{"formula": "slab model of the monoclinic Hf₀.₅Zr₀.₅O₂ (100) surface (P21/c, free-standing, 6 cation layers)", "case": "alternating Hf/Zr layers, NH substituted for O at 2 site(s) per 27 Å² cell on each side", "xc": "LDA on r2SCAN+rVV10 geometries", "remark": "not checked against measurements; sensitive to the arrangement of H", "vacuum-level difference ΔE_vac between the two sides (absolute value) [eV]": 0.00}
{"formula": "unsupported (110) nanosheet comprising 8 cationic layers of orthorhombic Pca21-HfO₂", "case": "polar c axis, coverage of 3 HF per 36 Å² on each face", "xc": "LDA on r2SCAN+rVV10 geometries", "remark": "not checked against measurements; sensitive to the arrangement of H", "vacuum-level difference ΔE_vac between the two sides (absolute value) [eV]": 0.01}
{"formula": "a free-standing (-111) film of 2 cation layers cut from monoclinic (P21/c) ZrO2", "case": "with 4 H2O taken up on each face per 44 Å² cell", "xc": "HSE06 on r2SCAN+rVV10 geometries", "remark": "not checked against measurements; some molecules are loosely bound and turn easily; sensitive to the arrangement of H", "vacuum-level difference ΔE_vac between the two sides (absolute value) [eV]": 0.00, "IE shift vs. bare film (from bulk E_v, avg. of both faces) [eV]": -1.44}
{"formula": "substrate-free alpha-Al₂O₃ film (R3̄c corundum) with (0001) orientation and 8 layers of cations", "case": "hkl in the 4.8 × 4.8 × 13.0 Å cell setting, 2 H₂O/20 Å² adsorbed on each face", "xc": "r2SCAN+rVV10", "remark": "not checked against measurements; some molecules are loosely bound and turn easily; sensitive to the arrangement of H", "vacuum-level difference ΔE_vac between the two sides (absolute value) [eV]": 0.00, "IE shift vs. bare film (from bulk E_v, avg. of both faces) [eV]": 0.60}